Computed values

Crystal & Symmetry & System & Theory & Remark & Result \\
\hline
monoclinic HfO2 & P21/c & Lu on Hf's site next to Zr on Hf's site, charge +1, spin 1, about C1 symmetry, nucleus: O with 2 Hf at 2.12 to 2.13 Å, 1 Zr at 2.17 Å and 1 O at 2.34 Å, 5.04 Å from the atom with the most spin & HSE06 hybrid DFT & - & ¹⁷O isotropic hyperfine coupling constant -27.3 MHz; ¹⁷O anisotropic HFCC A$_{aniso}$ (A∥ = A$_{iso}$ + 2A_aniso) -36.8 MHz; ¹⁷O quadrupolar coupling constant C$_Q$ -7.69 MHz; EFG asymmetry (V$_{xx}$ − V$_{yy}$)/V$_{zz}$ 0.23; spin-up minus spin-down electron count in the atom's Voronoi cell 0.462 electrons; spin-up minus spin-down s occupation in the atom's PAW sphere 0.010 electrons \\
F-precovered Ru(0001) (11.8 F per nm²) with adsorbed CH$_3$CH$_2$I & - & 1.02 nm² surface supercell & RPBE//rev-vdW-DF2 & the same calculation in rev-vdW-DF2 missed its lab check on clean surfaces & adsorption energy E$_{ads}$ (negative = bound) -0.25 eV; adsorption energy difference from the bare surface (positive if weaker) 0.19 eV \\